DFT results

1. SrNi5Co2O14 (P-1): r2SCAN+U E_form -1.10 eV per atom
2. KYZrO4 (No. 59): r2SCAN E_form -3.29 eV per atom
3. CsBaTa3Ru8In2Sn5 (Pmm2): r2SCAN+rVV10 E_form -0.35 eV per atom
4. BaY2Te4 (Pnma): HSEsol E_form -1.82 eV per atom